DFT results

Task: estimate the HSE result for interstitial Ru in monoclinic HfO2 [P21/c] (in its lowest form at each charge) (remark: the spin is unsure; not checked against measurements).
Answer: transition level ε(+2/+1) measured from the VBM 2.70 eV, pressure coefficient of the (+2/+1) charge transition level with respect to the valence band edge -5 meV/GPa and pressure coefficient of the depth of the (+2/+1) charge transition level below the conduction band edge 5 meV/GPa

Q: What does r2SCAN on r2SCAN+rVV10 geometries give for one CO molecule in OSG (SiCOH) with one methyl group per Si atom (modeled as Si22C22O33H66) (most stable site in a single supercell, center 2.31 Å from the nearest unperturbed host atom, shortest guest–host distance d(O–H) = 2.62 Å) (remark: not checked against measurements; the glass is a bond-switching model)?
A: The solution energy E_sol (gas-phase reference, negative = bound) is -0.03 eV.

Q: What does r2SCAN+rVV10 give for a shorted metal-ferroelectric-metal structure of Pca2_1 HfO2(001) with Ag(111) as top and bottom electrodes (8 cation planes thick, fcc Ag strained to fit the film, abrupt single-domain model, polarization counted from cubic fluorite, planes counted from the interface that the polarization points away from) (remark: not checked against measurements)?
A: The average cation Bader charge in cation layer 7 is 2.66 e and the average cation Bader charge in cation layer 8 is 2.48 e.

Task: estimate the RPBE + a Boltzmann size-effect model result for LuIr3B2 [No. 191] (single-crystalline, (10-11) top surface, I ∥ [-12-10], specularity parameter p = 0 at all surfaces) (remark: not checked against measurements; its bulk resistivity comes from a calculation that missed its lab check; the phonons aren't converged; the lattice has imaginary phonons at 295 K in one or more functionals).
Answer: 295 K resistivity of a square nanowire, 5 nm × 5 nm cross-section 185 μΩ·cm, 295 K resistivity of a square nanowire, 10 nm × 10 nm cross-section 149 μΩ·cm and 295 K resistivity of a square nanowire, 20 nm × 20 nm cross-section 132 μΩ·cm

Q: What does r2SCAN on r2SCAN+rVV10 geometries give for reacted GaCl3 (split into Cl2Ga (on O) and Cl (on Zn)) on a-InGaZnO4 with OH coverage of 6.9 nm⁻² (at a coverage of 0.86/nm²) (remark: one small patch, and a learned potential made the glass; the surface is metastable, as it has a lower form; other products may be lower)?
A: The adsorbate-induced vacuum level shift relative to the adsorbate-free surface is 0.82 eV.

Task: estimate the HISS result for the hydrogen–oxygen-vacancy complex in the vicinity of the Si(001)–HfO2 interface (0.3 Å into the amorphous HfO2 from interface 1, the upper (001) face of Si against HfO2) (remark: one site in one model; a metastable level in HSE06; the same calculation in HSE06 missed its lab check).
Answer: (0/-1) charge transition level above the Si VBM 0.90 eV

Task: estimate the r2SCAN-D4//ωB97X-D3(BJ) result for the gas-phase silylation ZrF4 + Si2H6 → Zr(SiH3)F3 + SiH3F (remark: not checked against measurements).
Answer: activation enthalpy ΔH‡ at 298 K for the singlet pathway from isolated reactants 128.5 kJ/mol

Q: What does LC-ωPBE-D3(BJ)/SMD//B3LYP-D4 give for HF/H3PO4-induced Si–O scission in Si(OH)F2-OSiH3 (a cluster mimicking SiO2) in aqueous medium (explicit solvation by 3 extra waters, 1 molar etchant in preassociated form, associative channel) (remark: this method missed its lab check)?
A: The Gibbs energy of activation at 25 °C taken as the largest increase from the reactants or any preceding minimum is 45.8 kJ/mol and the log10 of the Eyring rate constant per bond (s⁻¹) at 25 °C and 1 M preassociated etchant is 4.8.